At the PBEsol level, an In-on-Pd substitution (In<sub>Pd</sub>) (site 1 of 3) in Co<sub>4</sub>Pd<sub>3</sub>Ni<sub>3</sub> (space group P3m1) (16.7% In) shows a length of lattice vector a of 2.615 Å, a lattice constant c of 20.49 Å, a mean dopant-site bond length (CN = 12) of 2.666 Å and a volumetric strain based on volume per atom of 2.229 %.
At the PBEsol level, a Sb-on-Te substitution (Sb<sub>Te</sub>) in Ag<sub>2</sub>HgGeS<sub>2</sub>Te<sub>2</sub> (space group Fmm2) (1 in 8) shows a length of lattice vector a of 8.077 Å, a cell length b of 8.691 Å, a lattice constant c of 12.06 Å, a mean dopant-site bond length (CN = 4) of 2.686 Å and a volumetric strain based on volume per atom of -0.775 %.
At the r²SCAN level, In<sub>5</sub>Ga<sub>3</sub>As<sub>8</sub> (space group R3) shows a length of lattice vector a of 10.33 Å and a lattice constant c of 12.55 Å.
According to PBEsol, a Na-on-Ti substitution (Na<sub>Ti</sub>) in Ti<sub>2</sub>C (space group I4<sub>1</sub>/amd) (1 in 16) has a length of lattice vector a of 6.083 Å, a lattice constant c of 8.594 Å, a mean dopant-site bond length (CN = 3) of 2.391 Å and a volumetric strain based on volume per atom of 1.798 %.